Simulation summary

Calculations on intermetallic TiZn₁₃ (space group #12) with DFT (r2SCAN) yield an interband ε2 (3 eV) of 20 and an interband ε2 (5 eV) of 3.8.
Calculations on francium lutetium copper sulfide (FrLuCuS₃) (space group #63) with r2SCAN+rVV10 yield a sizes of spin moments (with spin-orbit coupling, Cu) of 0.33 μB and a sizes of spin moments (with spin-orbit coupling, S) of 0.11 μB.
With DFT (r2SCAN), we obtain for intermetallic CrRh₆Ga₅ (space group #65) a plasma frequency of 2.51 eV, a rms Fermi velocity of 2.87 ×10⁵ m/s, a resistivity times mean free path of 26.8 ×10⁻¹⁶ Ω m², a lowest plasma frequency of 2.19 eV, a highest plasma frequency of 2.89 eV and a resistivity times mean free path along best axis of 22.2 ×10⁻¹⁶ Ω m².
With DFT (r2SCAN), we obtain for B1 Hf6 Sb2 (space group #189) a formation energy of -0.6 eV per atom.
With DFT (r2SCAN), we obtain for Ge1 Mo1 Pt2 Si2 (space group #26) a calculated band gap with spin-orbit coupling of 0.00 eV.
Calculations on ordered Sr₀.₅Ca₀.₅Zn₅ (space group #47) with DFT (r2SCAN) yield an elastic constant (C44) of 31.3 GPa, an elastic constant (C55) of 48.3 GPa and an elastic constant (C66) of 50.3 GPa.
Calculations on Sr2PdAl2 (space group C2/c) with DFT (r2SCAN) yield a mean Bader charge (Sr) of 1.28 e, a mean Bader charge (Pd) of -2.66 e and a mean Bader charge (Al) of 0.06 e.
Calculations on KTiI3 (space group P1) with r2SCAN+U+rVV10 yield an electrons per atom (filled shells, K 3p) of 6.0, a band centre from the valence band top (filled shells, K 3p) of -14.32 eV, an electrons per atom (filled shells, Ti 3d) of 2.7, a band centre from the valence band top (filled shells, Ti 3d) of -1.19 eV, an electrons per atom (filled shells, I 5p) of 5.5 and a band centre from the valence band top (filled shells, I 5p) of -2.78 eV.